Calculated properties

At the HSE06 level, calcium pyrovanadate(110) in C2/m (5.6 Å film) shows an ionization energy of 7.8 eV. According to r²SCAN, Ta₂Cr(001) in I4/mmm (4.8 Å film) has a calculated band gap of 0.0 eV. At the HSE06 level, the neutral point defect Pd_Si (next to 1 Ir, 4 Ni and 4 Pd) in IrPdNi₂Si₂ in P4mm (24-atom cell) shows a density of states within about 0.4 eV of the Fermi level of 0.452 states/eV per atom. According to GGA-PBEsol, the point defect H_O (site 1 of 2) in silicon dioxide in Ibam (1 in 36) has a net spin moment of the cell of 1 μB and a largest spin moment on one atom of 0.127 μB. According to PET-OMat-S (machine-learned potential), the neutral point defect V_N (next to 4 Al) in GaAl₃N₂As₂ in Pm (32-atom cell, from the pure elements) has a formation energy of 3.4 eV. According to HSE06, ZrNb₄Mn₅(110) in P4/mmm (4.3 Å film) has a magnetic moment of 0.9 μB per atom. According to r²SCAN, the neutral point defect As_Ga (site 1 of 2) in InGaAs₂ in I4̄2m (32-atom cell) has a mean outward shift of the defect site's first shell of neighbours of 0.129 Å and a largest shift of a host atom of 0.149 Å. At the HSE06 level, Mo3WO6 in R3 shows a calculated band gap of 0.0 eV. According to LDA, Al2S2Se in C2/m has a calculated smallest direct gap of 2.169 eV. At the r²SCAN level, the point defect Si_B (site 5 of 5) in SrCaH₂B₅O₁₀Cl in P1 (1 in 10) shows a calculated widest gap near the Fermi level of 3.289 eV and a calculated gap between filled and empty levels of 1.571 eV. According to HSE12, Sc5RhGa4 in P4/mmm has a calculated band gap of 0.0 eV. According to r2SCAN+rVV10, the point defect Co_Ta in Ta₂GaC MAX phase (1 in 16) has a density of states within about 0.4 eV of the Fermi level of 0.366 states/eV per atom.